## ordered GeSe$_{0.25}$S$_{0.75}$ (P$\bar{1}$, triclinic), point defect Al$_\text{Ge}$, an ordered alloy, on the 2i site with 3 S neighbours at a mean 2.44 Å
r²SCAN+rVV10 results
Q$_{Bader}$(Al), q = +1: 2.32 e
Q$_{Bader}$(Al), q = 0: 1.74 e
Q$_{Bader}$(Al), q = -1: 1.69 e